V₇Ru₅ [Cmmm, #65] | DFT-r2SCAN | N(E) within ~0.4 eV of EF: 1.049 states/eV per atom
tantalum triselenide [P2₁/m, #11], Y substituting for Ta (site 2 of 2), 1 in 8 | HSE12s | N(E) within ~0.4 eV of EF: 0.098 states/eV per atom
Hf₂MoN₃ [P6̄m2, #187], neutral N self-interstitial, 48-atom cell | rev-vdW-DF2 | N(E) within ~0.4 eV of EF: 0.368 states/eV per atom
La₃RhIn₃Sn₂ [P31m, #157], neutral Sn-site vacancy, 27-atom cell | r²SCAN+SOC | N(E) within ~0.4 eV of EF: 0.477 states/eV per atom
Zr₄GaSi [I422, #97], Li substituting for Ga, 1 in 4 | DFT-r2SCAN | N(E) within ~0.4 eV of EF: 0.818 states/eV per atom
Pd₅ZnP [P4/mmm, #123], S substituting for P, 1 in 4 | DFT-PBEsol | N(E) within ~0.4 eV of EF: 0.414 states/eV per atom
Ba2AgGa4Ge3 [C222], Zn substituting for Ga (site 1 of 3), 1 in 12 | r²SCAN+D3(BJ) | N(E) within ~0.4 eV of EF: 0.307 states/eV per atom
Mg₃YPd₄ [P4/mmm, #123], Sc substituting for Y, 1 in 4 | MS-B86bl | N(E) within ~0.4 eV of EF: 0.399 states/eV per atom
Zr3AlN [Cmcm], Hf substituting for Zr (14-fold site), 5.56% Hf | rev-vdW-DF2 | N(E) within ~0.4 eV of EF: 0.618 states/eV per atom
Co₃Al₃Si [R3̄m, #166], Ga substituting for Si, 1 in 4 | PBEsol+SOC | N(E) within ~0.4 eV of EF: 0.554 states/eV per atom | maximum local spin moment: 0.323 μB | highest atom-resolved orbital moment mL in absolute value: 0.009 μB
CaCuSn [Pnma, #62] | DFT-HSE06 | N(E) within ~0.4 eV of EF: 0.346 states/eV per atom
Ca4AuAg2 [R-3m] | DFT-HSE06 | N(E) within ~0.4 eV of EF: 0.580 states/eV per atom
Nb₅Ge₂Sb [Fmmm, #69], Cd substituting for Sb, 1 in 4 | rev-vdW-DF2 | N(E) within ~0.4 eV of EF: 0.517 states/eV per atom
PdNiGe2 [P21/m] | HISS | N(E) within ~0.4 eV of EF: 0.225 states/eV per atom
TaMoSi [P6̄2m, #189], Mn substituting for Mo, 1 in 9 | r²SCAN+rVV10 | N(E) within ~0.4 eV of EF: 0.319 states/eV per atom
PdAl [P2₁3, #198] | DFT-HSE06 | N(E) within ~0.4 eV of EF: 0.232 states/eV per atom
Zr₃FeAl₃Si₂ [P6̄2m, #189] | r²SCAN+rVV10+SOC | N(E) within ~0.4 eV of EF: 0.585 states/eV per atom
Ag₃Cu₂ [P4mm, #99] | DFT-r2SCAN | N(E) within ~0.4 eV of EF: 0.271 states/eV per atom
ordered PdSe₀.₅S₁.₅ [P2₁, #4] | DFT-r2SCAN | N(E) within ~0.4 eV of EF: 0.126 states/eV per atom
HfAuAl [P31m, #157] | DFT-PBEsol | N(E) within ~0.4 eV of EF: 0.484 states/eV per atom
ZrTiPd2Cu2Al2 [P-4m2] | DFT-PBEsol | N(E) within ~0.4 eV of EF: 0.455 states/eV per atom
BaPdSb₂ [P2₁/m, #11], neutral B interstitial defect, 32-atom cell | optB88-vdW | N(E) within ~0.4 eV of EF: 0.435 states/eV per atom
La₂GaSi₃ [Fmmm, #69], K substituting for La (next to 4 Ga and 8 Si), 12.5% K | HISS+SOC | N(E) within ~0.4 eV of EF: 0.396 states/eV per atom
cubic strontium ferrate(IV), Ga substituting for Fe, 1 in 7 | DFT-r2SCAN | N(E) within ~0.4 eV of EF: 0.115 states/eV per atom | spin polarisation near the Fermi level: 38.77 % | total magnetic moment per cell: 23 μB | maximum local spin moment: 3.188 μB